Calculated properties

* amorphous In-Ga oxide (In:Ga = 1:1), O atom (bonded to 3 In and 1 Ga; 3.67 Å from the defect) at interstitial H (charge -1; as H on metal; nearest metals In at 1.9 Å, In at 2.3 Å, In at 2.7 Å, In at 3.2 Å and Ga at 3.4 Å): HSE06 on r2SCAN geometries (remark: such values missed their lab check; a learned potential made the glass; usually not the lowest form at this charge) oxygen-17 quadrupolar coupling C_Q 3.01 MHz
* InGaZnO4 (amorphous, quench rate = 270 K/ps), O atom (bonded to 2 In and 1 Ga at 1.80 to 2.14 Å), melt-quench model no. 4, without defects: r2SCAN with semicore states (remark: such values missed their lab check; a learned potential made the glass) oxygen-17 quadrupolar coupling C_Q 5.60 MHz
* amorphous 3:2:1 indium-gallium-zinc oxide, O atom (neighbours Ga at 1.89 Å (which has 3 O), Zn at 1.93 Å (4 O), In at 2.11 Å (5 O); 3.18 Å from the defect) at an O vacancy (charge 0; the missing O was bonded to 2 In, 1 Ga and 1 Zn; nearest metals Zn at 1.7 Å, Ga at 1.7 Å, In at 2.6 Å, In at 3.0 Å and In at 3.7 Å): HSE06 on r2SCAN geometries (remark: such values missed their lab check; a learned potential made the glass) oxygen-17 quadrupolar coupling C_Q 5.82 MHz, electric field gradient asymmetry parameter 0.69
* amorphous 5:1:3 indium-gallium-zinc oxide, O atom (of a hydroxyl; neighbours In at 2.18 Å (which has 6 O), In at 2.20 Å (5 O), Zn at 2.33 Å (5 O); H at 0.983 Å; 0.98 Å from the defect) at interstitial H (charge +1; as a hydroxyl; nearest metals In at 2.5 Å, In at 2.7 Å, Zn at 2.8 Å, In at 2.9 Å and In at 3.0 Å): LAK on r2SCAN geometries (remark: such values missed their lab check; a learned potential made the glass) oxygen-17 quadrupolar coupling C_Q -5.35 MHz, electric field gradient asymmetry parameter 0.62
* amorphous In-Ga oxide (In:Ga = 3:1), O atom (bonded to 3 In and 1 Ga; 3.47 Å from the defect) at an O vacancy holding two H (charge +2; as one H on metal and a hydroxyl; the missing O was bonded to 1 In and 2 Ga; nearest metals In at 1.8 Å, Ga at 1.8 Å, Ga at 2.7 Å, Ga at 2.9 Å and Ga at 3.5 Å): HSE06 on r2SCAN geometries (remark: such values missed their lab check; a learned potential made the glass) oxygen-17 quadrupolar coupling C_Q -2.61 MHz
* amorphous In-Ga-Zn oxide (In:Ga:Zn = 1:1:2), O atom (bonded to 2 In and 1 Ga; 3.49 Å from the defect) at an O vacancy (charge +2; the missing O was bonded to 1 In and 3 Zn; nearest metals In at 2.1 Å, Zn at 2.3 Å, Zn at 2.5 Å, Zn at 2.8 Å and Ga at 3.4 Å): r2SCAN (remark: such values missed their lab check; a learned potential made the glass) oxygen-17 quadrupolar coupling C_Q 5.90 MHz, electric field gradient asymmetry parameter 0.44
* amorphous 10:1:1 indium-gallium-zinc oxide, O atom (neighbours In at 2.14 Å (which has 5 O), In at 2.17 Å (5 O), In at 2.22 Å (5 O), In at 2.31 Å (6 O); 2.76 Å from the defect) at an O vacancy holding one H (charge +1; as H on metal; the missing O was bonded to 2 In and 1 Ga; nearest metals Ga at 2.0 Å, In at 2.4 Å, In at 2.7 Å, In at 3.1 Å and In at 3.3 Å): LAK on r2SCAN geometries (remark: such values missed their lab check; a learned potential made the glass; the sign means little, as η is near 1) oxygen-17 quadrupolar coupling C_Q 2.46 MHz, electric field gradient asymmetry parameter 0.90
* a-InZnO (In:Zn = 1:3), O atom (bonded to 2 In and 2 Zn at 1.95 to 2.16 Å), melt-quench model no. 4, without defects: r2SCAN (remark: such values missed their lab check; a learned potential made the glass) oxygen-17 quadrupolar coupling C_Q 3.14 MHz, electric field gradient asymmetry parameter 0.81